Calculated properties

r²SCAN gives SrMgSbF (P4/nmm, tetragonal) a density of 4.45 g/cm³, an energy above competing phases of 24 meV/atom and a cohesive energy of 3.89 eV/atom. r²SCAN predicts that Gd3CoRh2Sn3 (P-62m, hexagonal) has a formation energy of -0.74 eV per atom. PBE+U predicts that La2MnPoO6 (Fm-3m) has a volume of 15.0 Å³ per atom. r2SCAN+U gives MnVReO7 (R3, rhombohedral) a density of 3.55 g/cm³ and an energy above competing phases of 80 meV/atom.